Computed values

Calculations on a surface Si atom (bonded to Cl and 3 Si; 1.9 Å below the adsorbate-free surface's top heavy atom) beside reacted Zr(NMe2)4 (split into C6H18ClN3Zr (with Cl from the slab, with no bond to the surface) and C2H6N (on Si)) on Si(100)-(2×1) with two Cl atoms per dimer, one at each end (adsorbed at an areal density of 0.85/nm²) with r²SCAN ΔSCF on r²SCAN+rVV10 geometries (remark: its lab check passed, but had no case like this; other products may be lower; less sure, as electrons probably drifted into a level that the hole pulls down) yield a Si 2p3/2 BE (vs. E_vac of the adsorbate-free surface, one-point calibration to experiment) of 105.90 eV, a Si 2p3/2 binding energy shift relative to the substrate peak of 0.97 eV and a relaxation contribution to the Si 2p3/2 chemical shift with respect to the substrate peak of 0.23 eV.